Calculations on the cleavage of the Si–O bond by H<sub>3</sub>PO<sub>4</sub> in water for the SiF<sub>3</sub>-OSiH<sub>3</sub> cluster model of SiO<sub>2</sub> (1 further explicit water, etchant at 1 mol/L, an alternative to the lowest path found, associative path) with r2SCAN-D4/SMD//B3LYP-D4 (remark: this method missed its lab check) yield a Gibbs free energy barrier at 25 °C (largest rise from the reactants or any preceding minimum) of 54.2 kJ/mol. Calculations on the aqueous cleavage of the Si-Ge bond of SiH2(GeH3)-GeH3 (a cluster model of SiGe) by HF2⁻ (2 further explicit waters, etchant at 1 mol/L, associative path) with r2SCAN-D4/SMD//B3LYP-D4 (remark: this method missed its lab check; ωB97M-V's barriers for Ge and SiGe are far above those from measured etch rates) yield a Gibbs free energy barrier at 25 °C (largest rise from the reactants or any preceding minimum) of 81.6 kJ/mol and a log10 of the per-bond transition state theory rate in s⁻¹ at 25 °C in 1 M etchant of -1.5. Calculations on the aqueous oxidation of the Si-H bond of SiH2(CH3)-H (a cluster model of hydrogen-rich SiC or SiCO) by peracetic acid (3 further explicit waters, etchant at 1 mol/L, multistep oxidation) with DLPNO-CCSD(T)/CBS//B3LYP-D4 plus ωB97M-V/SMD solvation (remark: this method missed its lab check) yield a Gibbs free energy barrier at 25 °C (largest rise from the reactants or any preceding minimum) of 144.3 kJ/mol and a log10 of the per-bond transition state theory rate in s⁻¹ at 25 °C in 1 M etchant of -12.5. Calculations on the aqueous-phase hydrolysis of the Si-Ge linkage by water in the Si(OH)<sub>3</sub>-Ge(SiH<sub>3</sub>)<sub>3</sub> cluster representing SiGe (3 further explicit waters, in pure water, associative path) with ωB97M-V/C-PCM//B3LYP-D4 (remark: this method missed its lab check; ωB97M-V's barriers for Ge and SiGe are far above those from measured etch rates) yield a Gibbs free energy barrier at 25 °C (largest rise from the reactants or any preceding minimum) of 70.8 kJ/mol and a log₁₀(k<sub>TST</sub>/s⁻¹) per bond (pure H₂O, 25 °C) of 0.4. With ωB97M-V/SMD//B3LYP-D4, we obtain for the aqueous cleavage of the Si-O bond of Si(OH)3-OGe(OH)3 (a cluster model of SiGe's oxide) by F⁻ with NH4⁺ (3 further explicit waters, etchant at 1 mol/L, its parts already together, associative path) (remark: this method missed its lab check) a Gibbs free energy barrier at 25 °C (largest rise from the reactants or any preceding minimum) of 41.6 kJ/mol and a log10(k<sub>Eyring</sub>/s⁻¹) per bond at 25 °C with 1 mol/L pre-associated etchant of 5.5. With PBE0-D3(BJ)/SMD//B3LYP-D4, we obtain for the aqueous cleavage of the Ti-O bond of Ti(OH)2F-OTi(OH)3 (a cluster model of TiO2) by F⁻ (3 further explicit waters, etchant at 1 mol/L, an alternative to the lowest path found, a path on which the metal first binds the new group) (remark: this method missed its lab check; the metal has fewer neighbors than in many solids, so may react far more easily than its film; the metal may hold too few waters; ωB97M-V's barriers on metals are below measured ones; forms with a further bridge, which can be much lower, were left out) a Gibbs free energy barrier at 25 °C (largest rise from the reactants or any preceding minimum) of 67.4 kJ/mol. With ωB97M-V/C-PCM//B3LYP-D4, we obtain for the aqueous oxidation of the In-As bond of In(OH)2(H2O)-AsH2 (a cluster model of InAs) by Br2 (3 further explicit waters, etchant at 1 mol/L, an alternative to the lowest path found, multistep oxidation) (remark: this method missed its lab check; rough, as a constrained structure stands in for a saddle; the metal has fewer neighbors than in many solids, so may react far more easily than its film; the metal may hold too few waters; ωB97M-V's barriers on metals are below measured ones) a Gibbs free energy barrier at 25 °C (largest rise from the reactants or any preceding minimum) of 9.6 kJ/mol. Calculations on the aqueous cleavage of the Si-Si bond of SiH-Si at a corner of a ten-atom cage cut from silicon and capped with H, as on a (111) face (a cluster model of silicon) by HF2⁻ with NH4⁺ (3 further explicit waters, etchant at 1 mol/L, its parts already together, an alternative to the lowest path found, direct path with no adduct) with ωB97M-V/C-PCM//B3LYP-D4 (remark: this method missed its lab check) yield a Gibbs free energy barrier at 25 °C (largest rise from the reactants or any preceding minimum) of 127.4 kJ/mol. Calculations on the cleavage of the Ta–O bond by H<sub>3</sub>PO<sub>4</sub> in water for the TaO(OH)<sub>2</sub>-OTaO(OH)<sub>2</sub> cluster model of Ta<sub>2</sub>O<sub>5</sub> (1 further explicit water, etchant at 1 mol/L, an alternative to the lowest path found, a path on which the metal first binds the new group) with ωB97M-V/C-PCM//B3LYP-D4 (remark: this method missed its lab check; the metal has fewer neighbors than in many solids, so may react far more easily than its film; the metal may hold too few waters; ωB97M-V's barriers on metals are below measured ones; forms with a further bridge, which can be much lower, were left out) yield a Gibbs free energy barrier at 25 °C (largest rise from the reactants or any preceding minimum) of 90.2 kJ/mol. Calculations on the breaking of the silicon-silicon bond in Si(OH)<sub>3</sub>-SiH<sub>2</sub>SiH<sub>3</sub> (a molecular model of silicon) by the HF<sub>2</sub>⁻ ion in water (3 further explicit waters, etchant at 1 mol/L, an alternative to the lowest path found, associative path) with r2SCAN-D4/SMD//B3LYP-D4 (remark: this method missed its lab check) yield a Gibbs free energy barrier at 25 °C (largest rise from the reactants or any preceding minimum) of 47.7 kJ/mol. With ωB97M-V/C-PCM//B3LYP-D4, we obtain for the splitting of the silicon model compound SiF<sub>3</sub>-SiH<sub>2</sub>SiH<sub>3</sub> at the Si-Si bond by the F⁻ anion in water (3 further explicit waters, etchant at 1 mol/L, an alternative to the lowest path found, associative path) (remark: this method missed its lab check; rough, as a constrained structure stands in for a saddle) a Gibbs free energy barrier at 25 °C (largest rise from the reactants or any preceding minimum) of 75.9 kJ/mol. Calculations on the aqueous cleavage of the Si-H bond of Si-H on the dimer of a nine-atom cage cut from Si(100) and capped with H (a cluster model of silicon) by OH⁻ with N(CH3)4⁺ (3 further explicit waters, etchant at 1 mol/L, its parts already together, an alternative to the lowest path found, associative path) with PBE0-D3(BJ)/SMD//B3LYP-D4 (remark: this method missed its lab check) yield a Gibbs free energy barrier at 25 °C (largest rise from the reactants or any preceding minimum) of 61.1 kJ/mol. With LC-ωPBE-D3(BJ)/SMD//B3LYP-D4, we obtain for Si–N bond cleavage by water, assisted by acetic acid, in the aqueous phase for the silicon nitride cluster Si(OH)<sub>3</sub>–N(SiH<sub>3</sub>)<sub>2</sub> (3 further explicit waters, etchant at 1 mol/L, an alternative to the lowest path found, associative path) (remark: this method missed its lab check; ωB97M-V's Si-N barriers are far below those from measured etch rates) a Gibbs free energy barrier at 25 °C (largest rise from the reactants or any preceding minimum) of 83.7 kJ/mol. Calculations on the aqueous cleavage of the Ge-H bond of GeH3-H by F⁻ with NH4⁺ (3 further explicit waters, etchant at 1 mol/L, its parts already together, direct path with no adduct) with ωB97M-V/C-PCM//B3LYP-D4 (remark: this method missed its lab check; ωB97M-V's barriers for Ge and SiGe are far above those from measured etch rates) yield a Gibbs free energy barrier at 25 °C (largest rise from the reactants or any preceding minimum) of 149.3 kJ/mol and a log10(k<sub>Eyring</sub>/s⁻¹) per bond at 25 °C with 1 mol/L pre-associated etchant of -13.4. Calculations on the Ge-H bond cleavage of cluster GeH<sub>2</sub>(GeH<sub>3</sub>)-H (Ge model) by OH⁻(aq) with N(CH<sub>3</sub>)<sub>4</sub>⁺(aq) (3 further explicit waters, etchant at 1 mol/L, its parts already together, direct path with no adduct) with r2SCAN-D4/SMD//B3LYP-D4 (remark: this method missed its lab check; rough, as its top isn't a saddle; ωB97M-V's barriers for Ge and SiGe are far above those from measured etch rates) yield a Gibbs free energy barrier at 25 °C (largest rise from the reactants or any preceding minimum) of 117.2 kJ/mol and a log10(k<sub>Eyring</sub>/s⁻¹) per bond at 25 °C with 1 mol/L pre-associated etchant of -7.7. With PBE0-D3(BJ)/SMD//B3LYP-D4, we obtain for the cleavage of the Si–O bond by HF in water for the Si(OH)<sub>2</sub>F-OSi(OH)<sub>3</sub> cluster model of SiO<sub>2</sub> (no further explicit waters, etchant at 1 mol/L, an alternative to the lowest path found, associative path) (remark: this method missed its lab check) a Gibbs free energy barrier at 25 °C (largest rise from the reactants or any preceding minimum) of 102.5 kJ/mol. Calculations on the aqueous oxidation of the Si-C bond of Si(OH)F2-CH2SiH3 (a cluster model of SiC or SiCO) by H2SO5 (3 further explicit waters, etchant at 1 mol/L, its parts already together, multistep oxidation) with LC-ωPBE-D3(BJ)/SMD//B3LYP-D4 (remark: this method missed its lab check) yield a Gibbs free energy barrier at 25 °C (largest rise from the reactants or any preceding minimum) of 151.8 kJ/mol and a log10(k<sub>Eyring</sub>/s⁻¹) per bond at 25 °C with 1 mol/L pre-associated etchant of -13.8. With LC-ωPBE-D3(BJ)/SMD//B3LYP-D4, we obtain for the wet chemical oxidation of the Ge-Si bond in SiGe (cluster model Ge(OH)<sub>2</sub>F-SiH<sub>3</sub>) by HO<sub>2</sub>⁻ in water (3 further explicit waters, etchant at 1 mol/L, multistep oxidation) (remark: this method missed its lab check; another path, with a much lower barrier, may be taken instead; ωB97M-V's barriers for Ge and SiGe are far above those from measured etch rates) a Gibbs free energy barrier at 25 °C (largest rise from the reactants or any preceding minimum) of 51.6 kJ/mol and a log10 of the per-bond transition state theory rate in s⁻¹ at 25 °C in 1 M etchant of 3.8. With ωB97M-V/SMD//B3LYP-D4, we obtain for the cleavage of the Ge–O bond by H<sub>3</sub>PO<sub>4</sub> in water for the GeCl(OH)<sub>2</sub>-OGeH<sub>3</sub> cluster model of GeO<sub>2</sub> (3 further explicit waters, etchant at 1 mol/L, associative path) (remark: this method missed its lab check) a Gibbs free energy barrier at 25 °C (largest rise from the reactants or any preceding minimum) of 29.1 kJ/mol, a log10 of the per-bond transition state theory rate in s⁻¹ at 25 °C in 1 M etchant of 7.7 and a per-bond log_10(k<sub>TST</sub>/L mol⁻¹ s⁻¹) at 25 °C in the dilute limit of 7.7. Calculations on the aqueous cleavage of the Ga-N bond of Ga(OH)F(H2O)-NHGa(OH)2(H2O) (a cluster model of GaN) by OH⁻ (3 further explicit waters, etchant at 1 mol/L, hydrolysis) with r2SCAN-D4/SMD//B3LYP-D4 (remark: this method missed its lab check; the metal has fewer neighbors than in many solids, so may react far more easily than its film; the metal may hold too few waters; ωB97M-V's barriers on metals are below measured ones; forms with a further bridge, which can be much lower, were left out) yield a Gibbs free energy barrier at 25 °C (largest rise from the reactants or any preceding minimum) of 52.0 kJ/mol and a log10 of the per-bond transition state theory rate in s⁻¹ at 25 °C in 1 M etchant of 3.7. With LC-ωPBE-D3(BJ)/SMD//B3LYP-D4, we obtain for H<sub>2</sub>O<sub>2</sub>-mediated Hf–O bond scission in the HfO<sub>2</sub> model cluster HfF<sub>3</sub>-OHf(OH)<sub>3</sub> in water without cleavage of the etchant's O–O bond (3 further explicit waters, etchant at 1 mol/L, a path on which the metal first binds the new group) (remark: this method missed its lab check; the metal has fewer neighbors than in many solids, so may react far more easily than its film; the metal may hold too few waters; ωB97M-V's barriers on metals are below measured ones; forms with a further bridge, which can be much lower, were left out) a Gibbs free energy barrier at 25 °C (largest rise from the reactants or any preceding minimum) of 63.3 kJ/mol and a log10 of the per-bond transition state theory rate in s⁻¹ at 25 °C in 1 M etchant of 1.7. With LC-ωPBE-D3(BJ)/SMD//B3LYP-D4, we obtain for the wet-etch step in which aqueous H<sub>2</sub>PO<sub>4</sub>⁻ breaks the Si-O bond of the SiO<sub>2</sub> cluster model Si(OSiH<sub>3</sub>)(OH)F-OSiH<sub>3</sub> (3 further explicit waters, etchant at 1 mol/L, associative path) (remark: this method missed its lab check) a Gibbs free energy barrier at 25 °C (largest rise from the reactants or any preceding minimum) of 35.5 kJ/mol and a log10 of the per-bond transition state theory rate in s⁻¹ at 25 °C in 1 M etchant of 6.6. With DLPNO-CCSD(T)/CBS//B3LYP-D4 plus ωB97M-V/SMD solvation, we obtain for the H<sub>2</sub>O<sub>2</sub>/NH<sub>3</sub>(aq) oxidation of Si(OH)<sub>3</sub>-H (Si-H bond) (3 further explicit waters, etchant at 1 mol/L, its parts already together, multistep oxidation) (remark: this method missed its lab check) a Gibbs free energy barrier at 25 °C (largest rise from the reactants or any preceding minimum) of 76.7 kJ/mol and a log10(k<sub>Eyring</sub>/s⁻¹) per bond at 25 °C with 1 mol/L pre-associated etchant of -0.6. Calculations on WO<sub>2</sub>(OH)-OWO<sub>2</sub>OH + NH<sub>2</sub>OH(aq) (W–O cleavage, attack via the etchant's O, WO<sub>3</sub> cluster model) (3 further explicit waters, etchant at 1 mol/L, an alternative to the lowest path found, a path on which the metal first binds the new group) with r2SCAN-D4/SMD//B3LYP-D4 (remark: this method missed its lab check; the metal has fewer neighbors than in many solids, so may react far more easily than its film; the metal may hold too few waters; ωB97M-V's barriers on metals are below measured ones; forms with a further bridge, which can be much lower, were left out) yield a Gibbs free energy barrier at 25 °C (largest rise from the reactants or any preceding minimum) of 43.0 kJ/mol. With ωB97M-V/C-PCM//B3LYP-D4, we obtain for the aqueous reaction of the OH⁻ ion with HfF<sub>3</sub>-NHHf(OH)<sub>3</sub> (a model cluster for the oxidised surface of hafnium nitride) that breaks the Hf–N bond (3 further explicit waters, etchant at 1 mol/L, hydrolysis) (remark: this method missed its lab check; the metal has fewer neighbors than in many solids, so may react far more easily than its film; the metal may hold too few waters; ωB97M-V's barriers on metals are below measured ones; forms with a further bridge, which can be much lower, were left out) a Gibbs free energy barrier at 25 °C (largest rise from the reactants or any preceding minimum) of 101.9 kJ/mol and a log10 of the per-bond transition state theory rate in s⁻¹ at 25 °C in 1 M etchant of -5.1. With ωB97M-V/C-PCM//B3LYP-D4, we obtain for the aqueous cleavage of the Ge-Si bond of Ge(OH)2-Si on an edge of a ten-atom cage cut from silicon and capped with H, as on a (100) face, with Si elsewhere (a cluster model of SiGe) by OH⁻ (3 further explicit waters, etchant at 1 mol/L, associative path) (remark: this method missed its lab check; ωB97M-V's barriers for Ge and SiGe are far above those from measured etch rates) a Gibbs free energy barrier at 25 °C (largest rise from the reactants or any preceding minimum) of 60.5 kJ/mol and a log10 of the per-bond transition state theory rate in s⁻¹ at 25 °C in 1 M etchant of 2.2. Calculations on the aqueous oxidation of the Ge-Ge bond of GeH(GeH3)(OH)-GeH3 (a cluster model of germanium) by H2O2 with F⁻ (3 further explicit waters, etchant at 1 mol/L, its parts already together, an alternative to the lowest path found, multistep oxidation) with r2SCAN-D4/SMD//B3LYP-D4 (remark: this method missed its lab check; ωB97M-V's barriers for Ge and SiGe are far above those from measured etch rates) yield a Gibbs free energy barrier at 25 °C (largest rise from the reactants or any preceding minimum) of 96.7 kJ/mol. With ωB97M-V/C-PCM//B3LYP-D4, we obtain for the aqueous oxidation of the Si-Si bond of SiH-Si at a corner of a ten-atom cage cut from silicon and capped with H, as on a (111) face (a cluster model of silicon) by H2SO5 (3 further explicit waters, etchant at 1 mol/L, its parts already together, one-step oxidation) (remark: this method missed its lab check) a Gibbs free energy barrier at 25 °C (largest rise from the reactants or any preceding minimum) of 160.7 kJ/mol and a log10(k<sub>Eyring</sub>/s⁻¹) per bond at 25 °C with 1 mol/L pre-associated etchant of -15.4. Calculations on hydrolysis of the Si–N bond in the silicon nitride cluster model Si(NH<sub>2</sub>)<sub>3</sub>-NH<sub>2</sub> by water in aqueous solution (6 further explicit waters, in pure water, associative path) with PBE0-D3(BJ)/SMD//B3LYP-D4 (remark: this method missed its lab check; ωB97M-V's Si-N barriers are far below those from measured etch rates) yield a Gibbs free energy barrier at 25 °C (largest rise from the reactants or any preceding minimum) of 65.1 kJ/mol and a log₁₀(k<sub>TST</sub>/s⁻¹) per bond (pure H₂O, 25 °C) of 1.4. Calculations on the aqueous cleavage of the Si-H bond of Si(SiH3)3-H (a cluster model of silicon) by OH⁻ (no further explicit waters, etchant at 1 mol/L, associative path) with DLPNO-CCSD(T)/CBS//B3LYP-D4 plus ωB97M-V/SMD solvation (remark: this method missed its lab check; with so few waters the barrier may be far off) yield a Gibbs free energy barrier at 25 °C (largest rise from the reactants or any preceding minimum) of 44.5 kJ/mol and a log10 of the per-bond transition state theory rate in s⁻¹ at 25 °C in 1 M etchant of 5.0. With ωB97M-V/C-PCM//B3LYP-D4, we obtain for the aqueous-phase hydrolysis of the Si-O linkage by water in the Si(OH)<sub>2</sub>F-OSiH<sub>3</sub> cluster representing SiO<sub>2</sub> (4 further explicit waters, in pure water, an alternative to the lowest path found, associative path) (remark: this method missed its lab check) a Gibbs free energy barrier at 25 °C (largest rise from the reactants or any preceding minimum) of 59.3 kJ/mol. With PBE0-D3(BJ)/SMD//B3LYP-D4, we obtain for the splitting of SiH(OH)<sub>2</sub>-H at the Si-H bond by F⁻ under aqueous conditions (3 further explicit waters, etchant at 1 mol/L, associative path) (remark: this method missed its lab check) a Gibbs free energy barrier at 25 °C (largest rise from the reactants or any preceding minimum) of 68.8 kJ/mol and a log10 of the per-bond transition state theory rate in s⁻¹ at 25 °C in 1 M etchant of 0.7.